diamond cubic Si [Fd-3m], (111) surface, 12.6 Å film, hydrogen-capped
functional: HSE06@PBE
calculated energy band gap: 1.6 eV
observed: bulk Si (cubic, Fd-3m): band gap 1.09 eV (300 K)

W$_2$S$_3$Se [P$\bar{6}$m2], substitutional As on the S site (site 3 of 3), substitution level 1/18
functional: PBE+D3(BJ)
calculated largest eigenvalue gap in the neighborhood of the Fermi level: 0.520 eV
calculated energy gap between occupied and unoccupied states: 0.000 eV

MgNi$_2$O$_3$(10$\bar{1}$0) surface [P$\bar{3}$m1], film 7.7 angstroms in thickness
functional: PBEsol
remark: doubtful
mean nearest-neighbour (NN) spacing: 1.933 Å
film thickness t from the outermost nuclear positions: 6.474 Å
smallest interatomic separation: 1.847 Å

Mg2CdZn2O5 [R3m]
functional: PBE
a-axis length: 3.323 Å
unit-cell parameter c: 41.23 Å

Cd$_4$ZnHg$_3$Se$_8$ [Cm]
functional: Stillinger-Weber (force field)
cell volume per atom: 27 Å3/atom

In$_3$GaP$_3$Sb [Pm], neutral missing P atom (next to 4 In), supercell of 32 atoms
functional: PBEsol
mean radial displacement of the defect's first coordination shell (positive outward): -0.153 Å
max. displacement of host atoms: 0.879 Å

Mg$_3$Zn$_2$O$_5$ [C2/m], neutral missing O atom (next to 2 Mg and 4 Zn), 30-site supercell, all Δμ = 0 relative to the elemental phases
functional: PBEsol
E$_{form}$: 4.9 eV

Pt$_5$Pd$_2$NiSi$_8$ [Pm], substitutional Ga on the Si site (site 1 of 8), 6.25% Ga substitution
functional: PBE
a-axis length: 6.023 Å
cell parameter along the b axis: 3.566 Å
unit-cell parameter c: 11.16 Å
avg. dopant–NN distance (8 neighbors): 2.635 Å
relative change in mean atomic volume: 0.362 %

Ga$_2$AlInO$_6$ [R3]
functional: PBEsol
polycrystalline longitudinal elastic wave velocity v$_l$: 7.238 km s⁻¹
polycrystalline transverse sound velocity: 3.871 km s⁻¹
elastic Debye temperature θ$_D$: 596.3 K

wurtzite aluminum nitride(10$\bar{1}$0) surface [P6$_3$mc], film 10.8 angstroms in thickness
functional: PBE0@PBE
ionization energy: 7.0 eV
observed: AlN (P63mc): ionisation energy 9.5 eV (air-exposed epitaxial film, unchanged after sputter and anneal, synchrotron ARUPS)

CdBe$_4$S$_3$Se$_2$(11$\bar{2}$0) surface [R3m], film 7.2 angstroms in thickness
functional: HSE06
electron affinity χ: 3.0 eV

GaB$_5$As$_6$ [Cm], substitutional Se on the As site (site 5 of 6), substitution level 1/18
functional: r2SCAN
a-axis length: 13.00 Å
cell parameter along the b axis: 3.489 Å
unit-cell parameter c: 8.306 Å
avg. dopant–NN distance (4 neighbors): 2.148 Å
relative change in mean atomic volume: 0.379 %